crystal; system; theory; remark; result
amorphous In-Ga-Zn oxide (In:Ga:Zn = 5:1:6); O atom (of those within 4 Å) whose 1s level changes most at an O vacancy holding one H (charge +1); LAK ΔSCF on r²SCAN geometries; "not checked against measurements; a learned potential made the glass; without the cell's charged background, about 0.2 eV higher per unit of positive charge; some sites include a lasting rearrangement of the glass"; "average O 1s chemical shift from the mean oxygen binding energy in the defect-free film (21 sites) 0.16 eV; minimum ΔEB(O 1s) over 21 sites, referenced to the mean for O in the defect-free film -0.67 eV; O 1s chemical shift with respect to the average O 1s binding energy in the defect-free film, highest of 21 sites 0.83 eV; O 1s core-level shift (CLS) from the mean O 1s binding energy of the defect-free film, averaged over the 3 sites with 2 In and 1 Ga nearest neighbours 0.30 eV; O 1s core-level shift (CLS) from the mean O 1s binding energy of the defect-free film, averaged over the 3 sites with 2 In and 1 Zn nearest neighbours 0.08 eV; O 1s core-level shift (CLS) from the mean O 1s binding energy of the defect-free film, averaged over the 7 sites with 1 In and 3 Zn nearest neighbours 0.10 eV"
HfO2/SiO2 bilayer on (110) silicon; "O atom (bonded to 3 Hf at 2.01 to 2.07 Å; 2.4 Å from the defect's centre; 1.2 Å into the amorphous HfO2 from the SiO2/HfO2 interface nearest the channel's lower face) at interstitial H (charge -1; 0.3 Å into the amorphous HfO2 from the SiO2/HfO2 interface nearest the channel's lower face) in a stack"; r²SCAN ΔSCF on HSE06 geometries; "atoms' shifts narrowly missed their lab check; one small model of the interface"; defect-induced shift in the O 1s binding energy of the same atom -0.39 eV
zircon-type ZrSiO4; P_Si–P_Si, charge 0, atom: O with 1 P at 1.55 Å and 2 Zr at 2.21 to 2.37 Å, 1.5 Å from the defect; r²SCAN ΔSCF; such values missed their lab check; "O 1s core-level shift relative to the perfect crystal 1.15 eV; initial-state O 1s binding-energy shift with respect to the pristine crystal 0.97 eV; core-hole screening component of the oxygen 1s XPS chemical shift vs. the defect-free crystal 0.18 eV"
In-Ga-Zn oxide (amorphous, 2:3:1 metal atomic ratio); O atom (neighbours Ga at 1.86 Å (which has 4 O), Zn at 1.88 Å (4 O), In at 2.10 Å (6 O)), quenched, defect-free, sample ID 8; r²SCAN ΔSCF; "not checked against measurements; a learned potential made the glass"; ΔBE(O 1s) relative to the O mean in the defect-free film -0.28 eV